tetragonal ZrSiO₄ (zirconium orthosilicate) in I4₁/amd, N_O defect, at the allowed chemical potentials that minimize its formation energy
functional: r2SCAN with HSE06 band edges
formation energy for EF in the middle of the band gap: 1.67 eV

Ca5Au2 in C2/c, (100) surface, ending in Ca over Au
functional: r²SCAN
surface energy: 0.57 J m⁻²

trigonal SrPdWO₆ (112̄2) surface in P312, outermost layer a half-occupied layer of O, subsurface O, a half-occupied layer of O and SrPdW, from the bulk band edges
functional: HSE
ionization energy: 8.07 eV

C17H17NO4Zn in C2, C vacancy, site 4c at 0.02 0.75 0.28, in equilibrium with the phases into which the crystal would decompose
functional: r2SCAN+rVV10 with HSE06 band edges
defect formation energy at the valence band maximum (q = 0): 0.76 eV
defect formation energy at the valence band maximum (q = -1): 5.99 eV
defect formation energy at the valence band maximum (q = -2): 11.70 eV

monoclinic Sr₂Ir(OH)₈ (010) surface in P2₁/c, outermost layer H, subsurface O
functional: r²SCAN
direction-averaged surface stress (tensile positive): 0.6 N/m

rhombohedral Sr₁₄Al₈Ge₃ (011̄2) surface in R3̄, outermost layer a half-occupied layer of Sr, subsurface Al, from the bulk band edges
functional: r²SCAN
electron affinity (EA): 2.79 eV

trigonal BaCu₂GeS₄ in P3₁21, La_Ba defect, at the allowed chemical potentials that minimize its formation energy
functional: r2SCAN with HSE06 band edges
defect formation energy at the valence band maximum (q = +1): -0.72 eV
defect formation energy at the valence band maximum (q = 0): 1.56 eV
defect formation energy at the valence band maximum (q = -1): 3.27 eV

θ-aluminium oxide, interstitial Ni (Niᵢ) diffusion, q=0
functional: RPA+ on r2SCAN's orbitals
remark: this method missed its lab check
E_mig for diffusion along [0 1 0]: 0.42 eV